Computed values

HSE06 on r2SCAN geometries run on InGaZnO₄ with an amorphous structure, In atom (neighbours O at 2.05, 2.12, 2.14 and 2.22 Å; nearest metal Zn at 3.01 Å; 1.94 Å from the defect) with the most spin in its sphere at an O vacancy (charge +1; the missing O was bonded to 3 In; nearest metals In at 1.9 Å, In at 2.0 Å, In at 2.2 Å, Zn at 3.1 Å and In at 3.2 Å) (remark: not checked against measurements; a learned potential made the glass; it may ionize in a larger cell; this method's Ga and In couplings were 30 to 70% too small in two measured radicals; the isotropic part lacks core polarization; this form is never the stable one in HSE06) finished: ¹¹⁵In isotropic hyperfine coupling constant = 3091 MHz, ¹¹⁵In hyperfine coupling tensor principal component (smallest in magnitude) = 3020 MHz, ¹¹⁵In A-tensor principal value (middle by absolute value) = 3025 MHz, principal value of A(¹¹⁵In) with the largest magnitude = 3228 MHz